Simulation summary

Calculations on a titanium-for-hafnium substitution complexed with a nitrogen interstitial (Ti_Hf–N_i) in monoclinic HfO2 [P21/c] (charge -1, on the O site with 3 Hf at 2.04 to 2.14 Å, atom: N with 1 O at 1.46 Å, 1 Ti at 1.98 Å and 2 Hf at 2.17 to 2.22 Å, part of the defect) with r²SCAN ΔSCF (remark: such values missed their lab check) yield a N 1s core-level binding energy shift relative to substitutional N on the O site in charge state -1 of 2.30 eV, an initial-state term of ΔEB(N 1s) (reference: N on the O site, defect charge -1) of 2.18 eV and a final-state relaxation contribution to the N 1s BE shift (reference: N on the O sublattice at charge -1) of 0.12 eV.
With r²SCAN ΔSCF, we obtain for Al on B's site next to Be on B's site in h-BN [P63/mmc] (at the measured lattice, charge -1, atom: N with 2 B at 1.44 to 1.67 Å, 1 Be at 1.62 Å and 1 Al at 1.77 Å, part of the defect) (remark: such values missed their lab check) a N 1s core-level shift relative to the perfect crystal of -1.92 eV, an initial-state contribution to the N 1s core-level shift relative to the perfect crystal of -1.87 eV and a ΔEB(N 1s) due to final-state effects (vs. the pristine host) of -0.05 eV.
With PBEsol ΔSCF on r²SCAN+rVV10 geometries, we obtain for an N atom (bonded to 2 C and Zr; one of 2 alike) of intact adsorbed Zr(NEtMe)4 on clean (010)-oriented NiSi surface (Pnma convention, b shorter than a and c) (coverage 0.44 × 10¹⁴ cm⁻²) (remark: not checked against measurements; the thin slab distorts; the surface is metastable, as it has a lower form; partly dissociated, with a bond stretched by over 18%) a core-level N 1s binding-energy shift (relative to N bonded to 2 C and Zr in gaseous Zr(NEtMe)4, after adding the adsorbate-free surface's work function) of 0.04 eV.
With r²SCAN ΔSCF on HSE06 geometries, we obtain for an N atom (bonded to 4 Si at 1.75 to 1.99 Å; 2.8 Å from the defect's centre; 4.2 Å into the amorphous Si3N4 from the interface at the N face (000-1) of Al0.25Ga0.75N) at interstitial H (charge +1; 4.7 Å into the amorphous Si3N4 from the interface at the N face (000-1) of Al0.25Ga0.75N) in a stack of Si3N4 on polar Al0.25Ga0.75N surfaces (remark: atoms' shifts narrowly missed their lab check; one small model of the interface) a defect-induced shift in the N 1s binding energy of the same atom of 2.10 eV.
Calculations on a magnesium-for-silicon substitution complexed with a magnesium-for-silicon substitution (MgSi–MgSi) in beta-Si3N4 (charge -2, atom: N with 1 N at 1.58 Å, 1 Si at 1.76 Å and 2 Mg at 2.03 to 2.04 Å, 2.0 Å from the defect) with r²SCAN ΔSCF (remark: such values missed their lab check) yield a N 1s XPS chemical shift vs. the equivalent site in the defect-free crystal of -0.29 eV, a N 1s BE shift referenced to the mean over N sites in the pristine host of -0.60 eV, a N 1s initial-state CLS vs. the equivalent site in defect-free bulk of -0.08 eV and a final-state contribution to the N 1s core-level shift relative to the same site in the perfect crystal of -0.21 eV.
With PBEsol ΔSCF on r²SCAN+rVV10 geometries, we obtain for an N atom (bonded to 2 C and Hf; accepting an H bond from N; one of 4 alike) of intact adsorbed Hf(NMe2)4 on amorphous Si2N2O with 1.7 NH2, 3.4 OH and 3.4 NH per nm² (coverage 0.85 per nm²) (remark: not checked against measurements; one small patch, and a learned potential made the glass; the surface is metastable, as it has a lower form) a N 1s core-level shift with respect to N bound to 2 C and Hf in gas-phase Hf(NMe2)4 of -0.45 eV.
Calculations on an N atom (in C6H18N3Sn; bonded to 2 C and Sn; one of 2 alike) of the adsorbed product of the step O-H* + Sn(NMe2)4 → O-Sn(NMe2)3* + HNMe2 on hydroxylated wurtzite ZnO(10-10), with 3.0 terminal OH, 3.0 bridging OH and 3.0 H2O per nm² (coverage 0.75 per nm²) with HSE06 ΔSCF on r²SCAN+rVV10 geometries (remark: not checked against measurements; the product may have lower forms) yield a N 1s XPS peak shift in binding energy, referenced to the N site bonded to 2 C and Sn in the gas-phase TDMASn precursor of -1.08 eV.
Calculations on an N atom (bonded to 1 H at 1.02 Å and 2 Si at 1.71 to 1.76 Å; 3.2 Å from the defect's centre; 0.2 Å into the amorphous Si3N4 from the interface) at interstitial H (charge +1; 0.9 Å into the amorphous Si3N4 from the interface) in a stack of Si3N4 on (001) silicon with r²SCAN ΔSCF on HSE06 geometries (remark: atoms' shifts narrowly missed their lab check; one small model of the interface; a bond of the stack has broken) yield a N 1s core-electron binding energy shift (ΔCEBE), zeroed at the interior average of the amorphous Si3N4 film without the defect of 0.23 eV.
With PBEsol ΔSCF on r²SCAN+rVV10 geometries, we obtain for an N atom (bonded to H, C and Si, and to Zr of the surface) of intact adsorbed SiH2(NHtBu)2 on hydroxylated (-111) surface of monoclinic ZrO2 with 4.5 bridging OH groups per nm² (coverage 0.75 × 10¹⁴ cm⁻²) (remark: not checked against measurements; a bond of the surface opens) a core-level N 1s binding-energy shift (relative to N bonded to H, C and Si in gaseous SiH2(NHtBu)2) of -0.56 eV.
With RPBE ΔSCF on r²SCAN+rVV10 geometries, we obtain for an N atom (in FN; bonded to F, and to Pt of the surface) of reacted NF3 (split into FN (on Pt) and 2 × F (on Pt)) on pristine Pt(111) (coverage 0.94 × 10¹⁴ cm⁻²) (remark: not checked against measurements; other products may be lower) a N 1s BE shift from N with 3 bonded F neighbors in NF3 vapor (WF of the adsorbate-free surface added) of -10.11 eV.
With r²SCAN ΔSCF on r²SCAN+rVV10 geometries, we obtain for an N atom (in C4H12N2Si; bonded to 2 C and Si) of reacted SiH2(NMe2)2 (split into C4H12N2Si (on Ir) and 2 × H (on Ir)) on pristine Ir(111) (coverage 0.98 × 10¹⁴ cm⁻²) (remark: not checked against measurements; other products may be lower) a core-level N 1s binding-energy shift (relative to N bonded to 2 C and Si in gaseous SiH2(NMe2)2, after adding the adsorbate-free surface's work function) of -0.26 eV, an initial-state part of the N 1s shift (relative to N bonded to 2 C and Si in gaseous SiH2(NMe2)2, after adding the adsorbate-free surface's work function) of 1.81 eV and a final-state (screening) part of the N 1s shift (relative to N bonded to 2 C and Si in gaseous SiH2(NMe2)2, after adding the adsorbate-free surface's work function) of -2.07 eV.
Calculations on a nitrogen-for-oxygen substitution complexed with a hydrogen interstitial (N_O–H_i) in α-quartz GeO2 [P3121] (charge 0, atom: N with 1 H at 1.02 Å and 2 Ge at 1.81 Å, part of the defect) with r²SCAN ΔSCF (remark: such values missed their lab check) yield a N 1s core-level binding energy shift relative to substitutional N on the O site in charge state -1 of 2.67 eV, an initial-state term of ΔEB(N 1s) (reference: N on the O site, defect charge -1) of 2.13 eV and a final-state relaxation contribution to the N 1s BE shift (reference: N on the O sublattice at charge -1) of 0.54 eV.